Simulation summary

Task: estimate the PET-MAD-S 1.6 (machine-learned potential) result for zincblende Si0.5Ge0.5.
Answer: volume 21.4 Å³ per atom